Q: What does rSCAN give for TiZr (space group Pm3̄m, no. 221) (under 5 GPa pressure)?
A: The volume is 19 Å³/atom.

Task: estimate the DFT (LDA) result for Ti2S3Se (space group P3m1).
Answer: volume 18 Å³/atom

Q: What does DFT-PBEsol give for In₂CS (space group P3m1, no. 156) (+2% (0001) biaxial strain)?
A: The volume is 21 Å³/atom.

Task: estimate the PET-OMat-S (machine-learned potential) result for HfSiC₂ (space group P3m1, no. 156).
Answer: volume 13 Å³/atom